Relaxed structures from a DFT study of Ti on Zr's site in free-standing monolayer 1T-ZrS2

They can include metastable forms and reference structures, such as a clean host or a free molecule. Learned potentials proposed many of the starting structures, and made any amorphous part.

A slab (S72TiZr35, charge +1, net moment 1 μB), relaxed in HSE06:
108
Lattice="22.0655 0 0 -11.0328 19.1093 0 0 0 19" pbc="T T F"
S 7.346 4.242 8.045
S 11.031 4.241 8.041
S 14.717 4.243 8.04
S 9.187 7.434 8.041
S 12.875 7.435 8.039
S 11.032 10.626 8.043
S 1.743 1.008 8.093
S 5.491 1.049 8.059
S 9.185 1.049 8.063
S 12.876 1.049 8.06
S 16.573 1.049 8.052
S 20.324 1.01 8.09
S 0 4.242 8.066
S 3.654 4.234 8.057
S 18.413 4.234 8.053
S -1.829 7.432 8.081
S 1.83 7.431 8.083
S 5.501 7.432 8.061
S 16.563 7.434 8.057
S -3.669 10.623 8.085
S 0 10.62 8.098
S 3.669 10.621 8.086
S 7.347 10.628 8.06
S 14.718 10.63 8.058
S -5.514 13.812 8.085
S -1.838 13.802 8.099
S 1.836 13.801 8.097
S 5.513 13.81 8.082
S 9.195 13.829 8.056
S 12.871 13.832 8.059
S -7.364 16.99 8.072
S -3.685 16.98 8.086
S -0.002 16.978 8.087
S 3.682 16.98 8.081
S 7.363 16.989 8.064
S 11.036 17.096 8.097
Zr 3.636 0.001 9.495
Zr 7.34 0 9.502
Zr 11.031 0 9.502
Zr 14.722 0.001 9.496
Zr 18.426 0 9.488
Zr -1.817 3.152 9.494
Zr 1.819 3.151 9.491
Zr 5.502 3.177 9.474
Zr 9.189 3.182 9.477
Zr 12.875 3.183 9.474
Zr 16.562 3.179 9.467
Zr -3.67 6.358 9.494
Zr 0.001 6.356 9.521
Zr 3.67 6.358 9.5
Zr 7.35 6.367 9.476
Zr 11.032 6.369 9.466
Zr 14.714 6.368 9.472
Zr -5.516 9.555 9.498
Zr -1.839 9.55 9.525
Zr 1.838 9.55 9.526
Zr 5.515 9.554 9.5
Zr 9.194 9.558 9.475
Zr 12.871 9.559 9.473
Zr -3.683 12.742 9.527
Zr -0.001 12.74 9.536
Zr 3.68 12.741 9.524
Zr 7.361 12.749 9.496
Zr -7.362 12.751 9.497
Zr 11.033 12.753 9.472
Zr -5.53 15.933 9.525
Zr -1.844 15.927 9.528
Zr 1.841 15.927 9.525
Zr 5.527 15.931 9.518
Zr -9.213 15.958 9.504
Zr 9.211 15.955 9.493
Ti 11.029 19.106 9.487
S 0 2.01 10.888
S 3.666 2.117 10.923
S 7.345 2.13 10.917
S 11.033 2.132 10.916
S 14.72 2.129 10.911
S 18.396 2.115 10.918
S -1.838 5.277 10.934
S 1.837 5.276 10.935
S 5.517 5.297 10.916
S 9.195 5.308 10.905
S 12.871 5.307 10.902
S 16.547 5.296 10.91
S -3.686 8.478 10.936
S 3.685 8.479 10.94
S 7.363 8.487 10.915
S 11.032 8.49 10.903
S 14.702 8.486 10.912
S -5.533 11.676 10.938
S 5.532 11.678 10.938
S 9.203 11.68 10.913
S 12.861 11.679 10.913
S -7.381 14.876 10.94
S 7.38 14.879 10.934
S 11.029 14.87 10.924
S -9.293 18.105 10.894
S -5.546 18.062 10.939
S -1.847 18.061 10.942
S 1.848 18.061 10.938
S 5.545 18.061 10.931
S 9.291 18.103 10.887
S 0 8.48 10.955
S -1.845 11.674 10.961
S 1.845 11.674 10.96
S -3.689 14.868 10.957
S 0.001 14.869 10.961
S 3.689 14.868 10.954
